a parallel bilayer of InSe in AbbA BccB stacking, at +2% biaxial strain, sites lettered from the bottom, anions in capitals
functional: HSE06 on r2SCAN+rVV10 geometries
remark: not checked against measurements
difference in mean electrostatic potential at the atomic sites (upper layer minus lower): 11.1 mV

van der Waals stack of two oppositely oriented PtS₂ monolayers in the AbC AcB arrangement, compressed along the stacking direction at 2 GPa, stacking written bottom first, anions in caps
functional: HSE06 on r2SCAN+rVV10 geometries
remark: not checked against measurements
difference in mean electrostatic potential at the atomic sites (upper layer minus lower): 126.3 mV

parallel-stacked bilayer BN (Ab Bc registry), atomic planes listed from the bottom, A/B/C for anions and a/b/c for cations
functional: HSE06 on r2SCAN+rVV10 geometries
remark: not checked against measurements
difference in mean electrostatic potential at the atomic sites (upper layer minus lower): 106.5 mV

van der Waals stack of two oppositely oriented HfS₂ monolayers in the AbC AcB arrangement, biaxially strained by -4%, stacking written from the bottom layer up, anion sites capitalized
functional: rev-vdW-DF2 with spin-orbit coupling
remark: not checked against measurements
difference in mean electrostatic potential at the atomic sites (upper layer minus lower): 71.8 mV

an antiparallel bilayer of ZrSe2 in AbC AcB stacking, at +4% biaxial strain, sites lettered from the bottom, anions in capitals
functional: HSE06 on r2SCAN+rVV10 geometries
remark: not checked against measurements
difference in mean electrostatic potential at the atomic sites (upper layer minus lower): 16.1 mV

2 QL α-In₂Se₃ film (AcBbA BcCaB from bottom to top, four-coordinate sides face to face), biaxially strained by +4%, stacking written from the bottom layer up, anion sites capitalized
functional: HSE06 on r2SCAN+rVV10 geometries
remark: not checked against measurements
difference in mean electrostatic potential at the atomic sites (upper layer minus lower): 31.6 mV

van der Waals stack of two oppositely oriented SnSe₂ monolayers in the AbC AcB arrangement, biaxially strained by +2%, stacking written from the bottom layer up, anion sites capitalized
functional: rev-vdW-DF2 with spin-orbit coupling
remark: not checked against measurements
difference in mean electrostatic potential at the atomic sites (upper layer minus lower): 44.1 mV

2-QL In₂S₃ film (α-In₂Se₃ prototype) with AcBbA–BcCaB stacking and a tetrahedral–tetrahedral interface, atomic planes listed from the bottom, A/B/C for anions and a/b/c for cations
functional: HSE06 on r2SCAN+rVV10 geometries
remark: not checked against measurements; a layer's own planes slip at some shifts, so it may keep its form only by symmetry
difference in mean electrostatic potential at the atomic sites (upper layer minus lower): 21.7 mV